DFT results

According to optB86b-vdW, Ta$_3$In (Pm-3n, cubic) has a mean atomic volume of 18.5 Å^3/atom.

According to r²SCAN+rVV10, from the optical spectrum, ThGeS (I4/mmm, tetragonal) has a ħω_p (Drude) of 4.51 eV.

According to Meep, on r²SCAN, GdPdBi (F-43m, cubic) (gap: own, wavelength: 365, period: 100, width: 30, height: 150) has a polarization extinction ratio (PER) of the wire grid at 365 nm of 29.6 dB and a wire-grid transmittance T at λ = 365 nm of 65 %.

According to linear response in r²SCAN, Zr$_6$ON (P-31c, trigonal) has an electron-phonon coupling constant λ of 0.31.

According to r²SCAN+rVV10, chalcopyrite MgSiP$_2$ has a calculated Kane energy at the minimum direct band gap of 0.00 eV.

At the r²SCAN+rVV10, from the optical spectrum level, CuSn$_2$Sb$_3$ (P3m1, trigonal) shows a ħω_p (Drude) of 4.54 eV.

At the r²SCAN+rVV10 level, the (010) surface plane of KNd(CO$_3$)$_2$ (Pc, monoclinic) shows a γ$_{surf}$ of 1.30 J/m².

According to AMSET without the carriers' screening of phonons (r²SCAN's bands fitted to HSE06's, with spin-orbit coupling), AgMg2GaSe4 (I-42m) has a Fröhlich scattering fraction for holes in the impurity-free crystal at 900 K of 94 %, a p-type power factor anisotropy at 900 K (AMSET, best-axis peak over worst-axis value at the same doping) of 1.7, a maximum p-type power factor along the best axis at 900 K from AMSET of 6.3 μW/(cm K²), an AMSET-predicted p-type electrical conductivity at a carrier density of 10¹⁹ cm⁻³ and T = 900 K of 2 S/cm and a μ$_h$ (p = 10¹⁹ cm⁻³, 900 K, AMSET) of 1 cm2/V·s.

According to PBEsol, for the best-conducting or the mean polarisation, ordered TiSb$_{0.5}$P$_{0.5}$ (P6$_3$/mmc, hexagonal) (wavelength: 555, thickness: 200) (remark: above a zero of ε1 at 0.28 eV that is too damped to count) has an energy ħω_pl of the lowest plasma resonance (highest-conductivity or mean polarisation) of 18.38 eV.

According to r²SCAN, from the Fermi surface, SrRhBi (P2$_1$/c, monoclinic) has a mean intraband plasma frequency of 1.91 eV.

According to r²SCAN+U, the (100) surface of LiCrSi2O6 (C2/c) has a γ$_{surf}$ of 1.36 J/m².

At the a learned potential, harmonic, on a structure that the potential relaxed and DFT didn't level, Sc3AlC4 (Immm) shows a lowest zone-center optical phonon frequency (MLIP, imaginary shown as negative) of 234 cm^-1, a maximum phonon frequency at Γ from a machine-learned interatomic potential (no NAC) of 1042 cm^-1, a MLIP-predicted frequency of the softest cell-doubling mode (negative for an unstable mode) of 138 cm^-1, a MLIP minimum phonon frequency ω$_{min}$ (negative if imaginary, otherwise 0) of 0 cm^-1, a MLIP maximum phonon frequency of 1042 cm^-1 and a MLIP-predicted mean phonon wavenumber of 421 cm^-1.